Within DFT (r2SCAN), an O atom (bonded to 1 In and 3 Zn; to 1 In and 4 Zn without the defect; 3.17 Å from the defect) at an O vacancy holding one H (charge -1; as H on metal; the missing O was bonded to 2 In and 1 Ga; nearest metals In at 2.0 Å, In at 2.1 Å, Ga at 2.1 Å, Zn at 2.7 Å and Zn at 3.2 Å) in non-crystalline In–Ga–Zn oxide with [In]:[Ga]:[Zn] = 2:1:1 (remark: such values missed their lab check; a learned potential made the glass; it may ionize in a larger cell; metals trap two of the electrons, and in HSE06 such forms are almost never as stable as charge +1) is found to have a quadrupole coupling C_Q of ¹⁷O of 1.61 MHz and a field-gradient asymmetry η of 0.32.